Calculations on AlAs₂Ga₂P (Cm) with PBEsol+D3 yield a calculated band gap of 1.28 eV.

With optB88-vdW, we obtain for Ge₅Si (P2₁) a calculated band gap of 0.52 eV.

Calculations on AsMgPSi (I2₁2₁2₁) with evGW@r²SCAN yield a calculated band gap of 2.10 eV.

With r2SCAN, we obtain for CuMgP (P6̄2m) a calculated band gap of 0.00 eV.

Calculations on LiRuSiTa (F4̄3m) with HSE06 yield a calculated band gap of 1.14 eV.

Calculations on Ba₂H₇Re (Cm) (-1.6% biaxial strain parallel to (001)) with HISS+SOC yield a calculated band gap of 2.61 eV.

Calculations on antimony oxybromide (P4/nmm) with DD-RSH-CAM yield a calculated band gap of 2.47 eV.

Calculations on TiNb2Cr (P4/mmm) (on the lattice of TiV2Cr) with HSE06 yield a calculated band gap of 0.00 eV.

With LAK, we obtain for PdPt₆Ti (P4/mmm) (-1% biaxial strain parallel to (001)) a calculated band gap of 0.00 eV.

With r²SCANh, we obtain for AgO₂Rb (C2/c) a calculated band gap of 2.46 eV.

With HSE06, we obtain for Ag2BaSrSb2 (P-4m2) (on the lattice of Na2BaSrSb2) a calculated band gap of 0.79 eV.

Calculations on BaSrSn (F-43m) with MS-PBEl yield a calculated band gap of 0.50 eV.